the reactant complex of the gas-phase ligand exchange Hf(CH3)I3 + Al(CH3)3 → Hf(CH3)2I2 + Al(CH3)2I (singlet) was studied in ωB97X-D3(BJ), where its bond order (Mayer) of the additional C···Al bonding interaction between the reactants equals 0.71 and its net charge of the first reactant fragment from Hirshfeld population analysis equals -0.11 e.